When a surface Sn atom (bonded to 5 O, and to Cl of the adsorbate; 1.5 Å below the adsorbate-free surface's top heavy atom; one of 2 alike) beside the adsorbed product of the step HfCl4 → HfCl3* + Cl* on clean rutile SnO<sub>2</sub>(110) surface (coverage 0.78 × 10¹⁴ cm⁻²) is calculated with HSE06 ΔSCF on r2SCAN+rVV10 geometries (remark: its lab check passed, but had no case like this; its calibration, in a metal, may not carry over; the product may have lower forms), the Sn 3d5/2 XPS binding energy referred to the vacuum level of the surface before adsorption and calibrated to a single measured peak is 493.73 eV.
We ran r2SCAN+rVV10 on HfCl4 adsorbed on a full inhibitor layer of bis(dimethylamino)dimethylsilane (bound by SiMe2(NMe2)2 → SiC4H12N* + C2H6N*; 1.3 per nm²), less one molecule per cell, on bare C54 TiSi<sub>2</sub>(001) surface (slab cell with a surface area of 1.57 nm²) (remark: not checked against measurements; includes a rearrangement of the surface; the slab has a lower form) and found that its molecular E<sub>ads</sub>, negative for exothermic adsorption is -3.90 eV.
When AlN (wurtzite), Mg content 16.7% and Hf content 16.7% of cation sites ((0001) film, +2% biaxial strain, one Al<sub>32</sub>Mg<sub>8</sub>Hf<sub>8</sub>N<sub>48</sub> SQS) is calculated with r²SCAN (remark: the same calculation in r2SCAN+rVV10 missed its lab check), the thickness-mode electromechanical coupling coefficient kt² is 29.5 %.
When interstitial O in amorphous In-Ga-Zn oxide (In:Ga:Zn = 4:1:1) (at a site where it rests at charge 0 as a peroxide ion, with O bonded to In at 2.22 Å, In at 2.30 Å, In at 2.30 Å, and O bonded to In at 2.16 Å, In at 2.17 Å) is calculated with HSE (remark: a learned potential made the glass; not checked against measurements, and a related check on crystals missed; a single hole may be bound too weakly; one site in one model; includes a lasting rearrangement of the glass), the correlation energy U including structural relaxation is -0.97 eV.
When tetragonal (P42/nmc) ZrO2 with Y on 6.25% of the cation sites and compensating vacancies on 1.56% of the O sites (clamped to the polar phase's (001) plane at +2% biaxial strain, in its own lowest orientation, one quasi-random Zr30Y2O63 cell) is calculated with r2SCAN+rVV10 (remark: the tetragonal cell is distorted, and is tetragonal only on average), the unit-cell volume per cation site is 35.46 Å^3 and the average in-plane normal stress, (σ<sub>1</sub> + σ<sub>2</sub>)/2, tension positive is 4.4 GPa.
We ran r2SCAN+rVV10 on Ta cluster with 5 atoms on Ti(0001) (lowest-energy structure found, unreacted with the surface) (remark: this method missed its lab check; the slab's magnetism may be an artefact) and found that its island binding energy per atom with respect to well-separated adatoms (> 0 if bound) is 1.16 eV, its dissociation energy for loss of one atom as an isolated adatom is 1.29 eV, its E<sub>form</sub> per atom (vs. bulk metal) is 1.19 eV, its binding energy per atom relative to free atoms (positive = bound) is 7.11 eV and its fragmentation energy into adsorbed clusters of 3 and 2 atoms is 1.81 eV.
When the reaction [I]* + HfCp(NMe2)3 → NMe2* + [I]Hf(C5H5)(NMe2)2 (HfCp(NMe2)3 = (cyclopentadienyl)tris(dimethylamido)hafnium) at a full inhibitor layer of iodoethane (bound by EtI → C2H5* + I*; 1.7 per nm²) on amorphous HfO<sub>2</sub> with 6.7×10¹⁴ OH/cm² (1.19 nm² periodic slab, gas held at 10 Pa) is calculated with transition-state theory on ωB97M-V//r2SCAN+rVV10 (remark: not checked against measurements; from a constrained structure, not a true saddle; one patch of a glass that a learned potential made; other bonds change too; with estimated vibrations), the log10 of the site-normalised net rate (s⁻¹) at 150 °C, parallel reactions not considered is -7.8, the log10 of the site-normalised net rate (s⁻¹) at 250 °C, parallel reactions not considered is -7.7 and the log10 of the site-normalised net rate (s⁻¹) at 350 °C, parallel reactions not considered is -7.6.
We ran RPBE on rescaled r2SCAN geometries on a free-standing 0.74 nm diameter [010] nanowire of IrSi (Pnma) (10 atoms per repeat, as Ir5Si5, 300 K, current along the wire) (remark: not checked against measurements; functionals differ widely on its moments; its moments gain little, and may vanish with more k-points) and found that its ballistic-limit conductance (chemical potential shift Δμ = -0.2 eV) is 2.15 G₀, its ballistic-limit conductance (chemical potential shift Δμ = -0.1 eV) is 3.01 G₀, its ballistic-limit conductance (chemical potential shift Δμ = +0.1 eV) is 4.51 G₀ and its ballistic-limit conductance (chemical potential shift Δμ = +0.2 eV) is 4.15 G₀.
When an extra Ru atom in phosphosilicate glass with one P to eight Si (Fermi level at mid-gap) is calculated with DD-PBE0 on r2SCAN geometries (remark: not checked against measurements; the glass is a bond-switching model), the energetically favoured charge state is 1 e.
When wurtzite AlN with 41.7% Sc on the cation sublattice ((0001) film, -3% biaxial strain, one Al<sub>28</sub>Sc<sub>20</sub>N<sub>48</sub> SQS) is calculated with r2SCAN+rVV10 (remark: not checked against measurements), the piezoelectrically stiffened longitudinal sound velocity along the c axis is 9.04 km/s.
We ran PBE0-D3(BJ) on r2SCAN+rVV10 geometries on the reaction Si-H + CH3OH → Si-OCH3 + H2 of one molecule with one Si-H bond in hydrogenated amorphous silicon carbonitride (SiCN:H) with 39% H (modelled as Si36N22C28H54) (at one 1.5 Å bond picked as typical, with the attacked Si bonded to 1 H, 1 N and 2 C, and the leaving H to 1 Si) (remark: barely checked against measurements; the glass is a bond-switching model; probably about 0.2 eV too low, to judge by coupled cluster on molecules) and found that its energy of the transition state with respect to the separated reactants (free molecule and glass) is 1.48 eV and its activation energy relative to the molecule's lowest-energy state next to the bond is 2.06 eV.
When polar o-Hf<sub>0.5</sub>Zr<sub>0.5</sub>O<sub>2</sub> with 6.25% of the cations replaced by Ga and 1.56% of the O sites left vacant as compensation ((001) film with ε<sub>xx</sub> = ε<sub>yy</sub> = +2% in the film plane, one quasirandom Hf<sub>15</sub>Zr<sub>15</sub>Ga<sub>2</sub>O<sub>63</sub> supercell, monodomain, index 1 for the long axis, index 3 for the polarization direction relative to fluorite) is calculated with r²SCAN (remark: not checked against measurements), the effective thin-film piezoelectric coefficient d<sub>33</sub>,f (substrate-clamped, along the surface normal) is -5.43 pm/V.
We ran RPBE on rescaled r2SCAN geometries on the substitutional-interstitial Rh-C pair (Rh on the Cu site) in Cu (copper) (Fm-3m) (108-site supercell, pair separation 4.07 Å, 1 common host neighbor, C coordinated by 6 Cu) (remark: not checked against measurements; may not be converged with the k-mesh) and found that its binding energy (positive for attraction) is 0.012 eV.
We ran LC-ωPBE-D3(BJ)/SMD//B3LYP-D4 on the aqueous cleavage of the Si-N bond of SiF2-NH in the ring SiF2NH(SiH2NH)2 (a cluster model of silicon nitride) by HF with H3O⁺ (with 3 extra water molecules treated explicitly, 1 mol L⁻¹ preassembled etchant, via an associative pathway) (remark: this method missed its lab check; the change with temperature is unreliable; rough, as its top isn't a saddle; ωB97M-V's Si-N barriers are far below those from measured etch rates) and found that its log10(k<sub>Eyring</sub>/s⁻¹) per bond at 80 °C with 1 mol/L pre-associated etchant is 7.2.
We ran r2SCAN-D4/SMD//B3LYP-D4 on the aqueous cleavage of the As-O bond of As(OH)2-OAs(OH)2 (a cluster model of the native oxide of a III-V compound of As) by water (3 additional explicit water molecules, pure water, associative mechanism) (remark: this method missed its lab check; in ωB97M-V/SMD it lies below a neighboring minimum, so is no barrier from that side) and found that its G<sub>rel</sub> of the 1st TS (forming As–O bond, 25 °C, zero at separated reactants) is 70.7 kJ/mol.
When an O atom (bonded to 4 In; 2.89 Å from the defect) at an O vacancy holding two H (charge +2; as one H on metal and a hydroxyl; the missing O was bonded to 2 In, 1 Ga and 1 Zn; nearest metals In at 2.0 Å, In at 2.2 Å, Ga at 2.2 Å, Zn at 2.9 Å and Ga at 3.4 Å) in In-Ga-Zn oxide (amorphous, 3:1:2 metal atomic ratio) is calculated with LAK on r2SCAN geometries (remark: such values missed their lab check; a learned potential made the glass), the nuclear quadrupole coupling constant C_Q of ¹⁷O is 1.77 MHz.